Calculated properties

* rubidium sodium copper fluoride (Rb3NaCu2F9) [#164]: r²SCAN shifted to the HSE06 gap direct absorption coefficient at 589 nm 11 per μm, photovoltaic efficiency limit of a 0.5 μm film from direct optical transitions 17.3 %
* manganese vanadium sulfide (MnVS4) [#10]: r²SCAN + spin-orbit coupling magnetic anisotropy constant K 0.0020 MJ/m³, magnetic anisotropy energy (MAE) 0.0007 meV per magnetic atom
* AgMo(SO4)2 [C2/m]: r²SCAN+U shifted to the HSE06 gap n_∞ 1.79, clamped-ion dielectric permittivity ε(∞) 3.20, refractive index at 589 nm 1.82, Δn (long-wavelength limit) 0.028, Δn at 589 nm 0.033, ν_d 33
* lanthanum indium germanide (La4InGe) [#11]: DFT (r2SCAN) magnitude of the Ge quadrupole coupling constant 25.0 MHz, highest nuclear quadrupole resonance frequency of germanium 4.11 MHz
* MnTeS2 [#10]: r²SCAN+rVV10 density of states at the Fermi level 0.17 per eV per atom, bare electronic specific heat coefficient γ 1.64 mJ/(mol K²)
* zinc manganese iridium oxide (ZnMnIrO6) [#163]: r²SCAN+U asymmetry parameter η of the Mn EFG tensor 0.12
* FeVSe3 [P21]: r²SCAN+rVV10 electron effective mass at 14° from [10−1] 4.7 m_0, electron m* (∥ b) 5.1 m_0, effective electron mass at 34° to the a* axis 15 m_0
* barium copper iridium oxide (BaCuIrO6) [#5]: DFT (r2SCAN) electric field gradient V_zz at Ir 28.3 ×10²¹ V/m², asymmetry parameter η of the Ir EFG tensor 0.37, magnitude of the Ir quadrupole coupling constant 558 MHz, highest nuclear quadrupole resonance frequency of iridium 285 MHz
* ThNi2 (0001) (P6/mmm) on a ScTaO4 (010) (P2/c) substrate: r²SCAN+rVV10 (remark: this method failed a lab check: work of separation) work of separation (WoS) 1.15 J/m²
* manganese palladium germanide (MnPd6Ge) [#123]: r²SCAN + spin-orbit coupling manganese orbital moment m_orb for S ∥ c 0.013 Bohr magnetons, Mn orbital magnetic moment (spin quantization axis along [110]) 0.015 Bohr magnetons
* CoNi2Ir intermetallic [#25]: r²SCAN + spin-orbit coupling Ir orbital moment for magnetization along the b axis 0.112 Bohr magnetons, iridium orbital moment m_orb for S ∥ c 0.137 Bohr magnetons
* Sc2Ir5GeSi2 [#127]: DFT (r2SCAN) asymmetry parameter η of the Si EFG tensor 0.24